Calculated properties

We ran r2SCAN on CoNi<sub>2</sub>Pd in R3m, No. 160 and found that its unscreened plasma energy of free electrons is 6.45 eV, its least unscreened plasma energy over polarisations is 5.22 eV, its plasmonic quality −ε1/ε2 at 633 nm is 0.71, its sunlight absorbed by an opaque piece is 26 %, its daylight through a 10 nm film is 17 % and its width of hyperbolic range is 0.00 eV. When AlCr<sub>2</sub>Se<sub>4</sub> in Fd-3m, No. 227 is calculated with r2SCAN + SOC, the spin magnetisation is 0.54 T. We ran r2SCAN on Ga<sub>2</sub>GeS in I-42d, No. 122 and found that its bulk over shear modulus is 1.68, its longitudinal sound speed is 5.02 km/s, its transverse sound speed is 2.89 km/s, its mean sound speed is 3.21 km/s, its Debye temperature is 341 K and its minimum lattice thermal conductivity is 0.76 W/(m K). When Fe<sub>2</sub>LaNi<sub>3</sub> in P6/mmm, No. 191 is calculated with r2SCAN, the electrons per atom (filled shells, La 5d) is 2.6, the band centre from the Fermi level (filled shells, La 5d) is -3.05 eV, the electrons per atom (filled shells, La 4f) is 0.2, the band centre from the Fermi level (filled shells, La 4f) is -2.02 eV, the electrons per atom (filled shells, Fe 3d) is 6.6 and the band centre from the Fermi level (filled shells, Fe 3d) is -3.41 eV. We ran r2SCAN on BaCa<sub>5</sub>Zn<sub>4</sub> in P4/mmm, No. 123 and found that its permittivity at 633 nm (ε1) is -5.3 and its permittivity at 633 nm (ε2) is 8.5. When MoTaVW in F-43m, No. 216 is calculated with r2SCAN, the mean Bader charge (Ta) is 0.36 e, the mean Bader charge (V) is 0.66 e, the mean Bader charge (W) is -0.74 e and the mean Bader charge (Mo) is -0.27 e. We ran r2SCAN on CCuIrSr<sub>2</sub> in P4/mmm, No. 123 and found that its permittivity at 633 nm (ε1) is -0.64 and its permittivity at 633 nm (ε2) is 14. We ran r2SCAN on Ho2Ni3Si5 in Ibam and found that its bulk modulus is 147 GPa.